Calculated properties

YSi₅ (R3̄m) by DFT (r2SCAN) -> volumetric mass density 3.14 g/cm³, formation energy with respect to competing phases 67 meV per atom, atomisation energy per atom 4.83 eV/atom, N(E_F) 0.15 per eV per atom
YGeO₃ (C2/m) by DFT (r2SCAN) -> theoretical band-gap energy 4.2 eV